Within DFT (r2SCAN), cubic LiNbIrAl (P-43m, No. 215) is found to have a ΔEf of -0.43 eV atom⁻¹.

Within AM05, tetragonal ScMn2Ga4 (I4/mmm, No. 139) (remark: doubtful: it includes the strain energy of another functional's geometry) is found to have a ΔEf of -0.33 eV atom⁻¹.

tetragonal Fr2CuBr5 (P4/mmm, No. 123) was studied in mBEEF, where its ΔEf equals -1.19 eV atom⁻¹.

Within PET-OMat-S (machine-learned potential), monoclinic Ag8Al (C2/m, No. 12) is found to have a ΔEf of -0.04 eV atom⁻¹.

Within r2SCAN+D3(BJ), orthorhombic ordered ZrNBr0.25Cl0.25I0.5 (Aem2, No. 39) is found to have a ΔEf of -1.95 eV atom⁻¹.

rhombohedral Ag3HfF7 (R3m, No. 160) was studied in revTPSS, where its ΔEf equals -2.16 eV atom⁻¹.

Within WC, tetragonal Cr2Ru3Al (P4/mmm, No. 123) is found to have a ΔEf of -0.13 eV atom⁻¹.

Within MACE-MPA-0 (machine-learned potential), trigonal TiSn2O6 (P-31m, No. 162) (ordered, space group P-31m, 33% unlike pairs) is found to have a ΔEf of -2.19 eV atom⁻¹.

HfIrSi (Pnma) was studied in hybrid DFT (HSE06), where its ΔEf equals -1.24 eV atom⁻¹.

trigonal CaCu2Se2 (P-3m1, No. 164) was studied in RPA@r2SCAN, where its ΔEf equals -1.02 eV atom⁻¹.

Within RPA@r2SCAN, LaCuAl (P-6m2) is found to have a ΔEf of -0.31 eV atom⁻¹.

Within PET-OMat-S (machine-learned potential), cubic WPd3 (Pm-3m, No. 221) is found to have a ΔEf of 0.13 eV atom⁻¹.

Within PET-OMAD-S (machine-learned potential), V2GaC (P63/mmc) is found to have a ΔEf of -0.60 eV atom⁻¹.

Within DFT (PBEsol), orthorhombic W2RuPt (Pmmm, No. 47) is found to have a ΔEf of -0.14 eV atom⁻¹.

orthorhombic Co2PtMn (Pmmm, No. 47) was studied in MACE-MPA-0 (machine-learned potential), where its ΔEf equals -0.04 eV atom⁻¹.

tetragonal Ru4Pd5 (I4/mmm, No. 139) was studied in SevenNet-l3i5 (machine-learned potential), where its ΔEf equals 0.13 eV atom⁻¹.

Within DFT (r2SCAN), orthorhombic In3B2PAs4 (Imm2, No. 44) is found to have a ΔEf of 0.04 eV atom⁻¹.

Nb3NiO8 (Cm) was studied in DFT (PBEsol), where its ΔEf equals -2.32 eV atom⁻¹.

Within r2SCAN-L, monoclinic Pb2Sn3O8 (C2/m, No. 12) is found to have a ΔEf of -1.64 eV atom⁻¹.

Measurements on MoC (phase not stated) find a formation enthalpy of -2 kcal/mol (298 K). Within RPA@r2SCAN, MoC (F-43m) is found to have a ΔEf of 0.53 eV atom⁻¹.

Within hybrid DFT (HSE06), tetragonal LuNb2Al4 (I4/mmm, No. 139) is found to have a ΔEf of -0.49 eV atom⁻¹.

SnSTe (I212121) was studied in DFT (r2SCAN), where its ΔEf equals -0.27 eV atom⁻¹.

tetragonal V2WGe2 (P4/mbm, No. 127) was studied in SOGGA, where its ΔEf equals -0.19 eV atom⁻¹.

Within mBEEF, trigonal GaAl5N5Sb (P3m1, No. 156) (remark: doubtful: it includes the strain energy of another functional's geometry) is found to have a ΔEf of -1.24 eV atom⁻¹.